First-principles data

r2SCAN run on D022 vanadium trialuminide in I4/mmm, #139, Rh substitutional on vanadium (Rh_V), on 1 of 9 sublattice sites finished: density of states within about 0.4 eV of the Fermi energy = 0.251 states/eV per atom
r2SCAN+D3(BJ) run on ZrHf3C2N2 in C2/m, #12, neutral Hf vacancy (V_Hf) (next to 2 C and 4 N), simulation box of 32 atoms finished: density of states within about 0.4 eV of the Fermi energy = 0.161 states/eV per atom
r2SCAN run on PtAg3Cu4 in Pmm2, Pd substituting for Cu (site 1 of 4), 25% Pd finished: density of states within about 0.4 eV of the Fermi energy = 0.342 states/eV per atom
PBEsol run on Co2Pt3Ni in P-3m1, (0001) surface, 6.4 Å film (remark: doubtful) finished: density of states within about 0.2 eV of the Fermi energy = 1.237 states/eV per atom, spin polarisation in the vicinity of the Fermi level = -77.01 %